Calculated properties

With r2SCAN, we obtain for Ni$_3$CoCr$_2$ (#13) a volume of 11 Å³ per atom.
Calculations on CoSrBaF$_6$ (#163) with HSE06 yield an electron density of states mass of 31 m_e, an effective density of conduction states at 300 K of 4.4e+21 per cm³, a hole density of states mass of 32 m_e and an effective density of valence states at 300 K of 4.5e+21 per cm³.
Calculations on AuCu3-type YTl3 (Pm-3m) with r2SCAN (remark: metallic, and in good metals electrons carry most of the heat) yield a bulk over shear modulus of 3.18, a longitudinal sound speed of 2.65 km/s, a transverse sound speed of 1.25 km/s, a mean sound speed of 1.40 km/s, a Debye temperature of 140 K and a minimum lattice thermal conductivity of 0.32 W/(m K).
Calculations on Rh$_5$Hf$_2$As (#55) with r2SCAN yield an electrons per atom (filled shells, As 4p) of 3.4 and a band centre from the Fermi level (filled shells, As 4p) of -5.34 eV.